Simulation summary

Cu segregant at the Ti-terminated Rh(111)/TiN(111) coincidence interface, Γ = 1/1.00 atoms/nm², 16:13 interface supercell, twisted by 13.9°, TiN lattice strained -0.4% and -0.4%
functional: RPBE
remark: the same calculation in r2SCAN missed its lab check; an idealized interface, with no sites tried inside the TiN; the conductor would break within itself first
ΔW_sep per solute atom (Rice-Wang), solute on the Rh fracture surface, negative for embrittlement: -0.23 eV

O-site N in amorphous In-Zn mixed oxide ([In]:[Zn] = 1:1), EF = E_CBM, chemical potentials from ½N₂ and ½O₂, O site with Zn–O bonds of 1.95 and 2.08 Å and In–O bonds of 2.07 and 2.14 Å before substitution
functional: HISS
remark: a learned potential made the glass; not checked against measurements, and a related check on crystals missed; a single hole may be bound too weakly; one site in one model
energy of formation for charge state 0: 5.10 eV

loss of one H atom from adsorbed CH₄ to the surface, forming CH₃* and H*, on Al-terminated Al₃Ti(110)
functional: rev-vdW-DF2
remark: this method missed its lab check
forward activation barrier from the adsorbed reactant: 1.67 eV
apparent activation energy relative to the gas-phase reactant: 1.54 eV

hydroxylated wurtzite ZnO(0001) (5.6 bridging OH/nm²), S atom (in SH; bonded to H, and to Zn of the surface; accepting an H bond from O) of reacted H2S (split into SH (on Zn) and H (on O)), adsorbed at a surface density of 0.92 × 10¹⁴ per cm²
functional: r2SCAN ΔSCF on r2SCAN+rVV10 geometries
remark: not checked against measurements; the slab has an unscreened polarization field; other products may be lower
XPS chemical shift of S 2p3/2 vs. S bonded to 2 H in H₂S(g): -4.90 eV
S 2p3/2 binding-energy shift excluding final-state relaxation, relative to S coordinated to 2 H in gaseous H₂S: -2.45 eV
screening term in ΔEB(S 2p3/2) relative to S bound to 2 H in H₂S(g): -2.45 eV

interstitial O in amorphous Ga-Zn oxide (Ga:Zn = 1:1), charge -2, as an oxide ion, with O bonded to Zn at 1.96 Å, Zn at 2.03 Å, Zn at 2.05 Å, Ga at 2.17 Å
functional: r²SCAN
remark: a learned potential made the glass
maximum harmonic wavenumber ν̃_max of the defect atoms, host held fixed: 548 cm⁻¹
QTAIM charge of that O atom: -1.29 e

polar Pca2₁ ZrO₂ with cation-site fractions of 12.5% Gd and 12.5% Nb, no applied stress, one quasirandom Zr₂₄Gd₄Nb₄O₆₄ supercell, lowest-energy route found for polarity inversion of 32 f.u., path unconstrained
functional: LDA
remark: not checked against measurements; the saddle is unconfirmed
polarization switching barrier: 11.9 meV per formula unit

amorphous InGaZnO_x (In/Ga/Zn molar ratio 1/1/2), Ga atom (bonded to 4 O at 1.81 to 1.91 Å), undefected host, quenched structure no. 1
functional: HSE06 on r2SCAN geometries
remark: such values missed their lab check; a learned potential made the glass
quadrupole interaction constant C_Q of the ⁷¹Ga nucleus: -18.2 MHz

gaseous SiF2I2, name: difluorodiiodosilane
functional: PBE0-D3(BJ)//ωB97X-D3(BJ)
vertical IP: 9.76 eV
adiabatic ionization energy: 9.66 eV

amorphous InGaZnO4, O atom (bonded to 2 Ga and 1 Zn; 3.43 Å from the defect) at an O vacancy holding one H (charge +1; as H on metal; the missing O was bonded to 2 Ga and 1 Zn; nearest metals Ga at 1.9 Å, Zn at 2.4 Å, Ga at 2.9 Å, Ga at 3.0 Å and In at 3.5 Å)
functional: r²SCAN
remark: not checked against measurements; a learned potential made the glass; without the cell's charged background, about 0.2 eV higher per unit of positive charge; with the core hole its sign may differ
initial-state O 1s core-level shift (CLS) from the mean O binding energy in the defect-free film: 0.03 eV
defect-induced initial-state shift in the O 1s binding energy of the same atom: -0.01 eV

the aqueous cleavage of the Si-H bond of SiH(SiH3)2-H (a cluster model of silicon) by H2F3⁻, 3 further explicit waters, etchant at 1 mol/L, associative path
functional: r2SCAN-D4/SMD//B3LYP-D4
remark: this method missed its lab check
Gibbs free energy of activation ΔG‡ at 25 °C for the greatest climb from the reactants or any previously reached minimum: 65.3 kJ mol⁻¹
base-10 logarithm of the per-bond Eyring rate in s⁻¹ at 25 °C and an etchant concentration of 1 mol L⁻¹: 1.4

GaAl7N8 (Cm), B on Al's site, an ordered alloy, on the 4b site with 4 N neighbours at a mean 1.89 Å, with the pure elements as reservoirs
functional: HSE06
remark: not checked against measurements
defect formation energy with EF halfway between the VBM and CBM: 2.42 eV
stable charge state q at midgap EF: 0.00 e
defect formation energy of the +2 charge state for EF at the valence band edge: 2.35 eV
defect formation energy of the 0 charge state for EF at the valence band edge: 2.42 eV

methylated a-SiO₂ (SiOCH model, 2.8 Si-CH₃/nm², 1.4 OH/nm²) after the reaction O-H* + MoOF₄ → O-MoOF₃* + HF, reaction MoOF3* + H2 → MoHOF2* + HF, 10 Pa gas pressure, 1.45 nm² cell
functional: transition-state theory on rev-vdW-DF2//r2SCAN+rVV10
remark: not checked against measurements; one patch of a glass that a learned potential made; the reference surface relaxed to a lower form; the slab may have a lower form
Arrhenius activation energy referenced to the adsorbed state at 250 °C: 1.49 eV
log10 of the surface reaction rate constant relative to the adsorbed state, k in s⁻¹, T = 250 °C: -3.1
log10 of the back-reaction rate constant in s⁻¹ at 250 °C: 6.3
Arrhenius activation energy for desorption of the gaseous product at 250 °C: 0.48 eV
log10 of the first-order rate constant for desorption of the gaseous product in s⁻¹ at 250 °C: 11.0
log10 of the reactive sticking probability at 250 °C: -16.8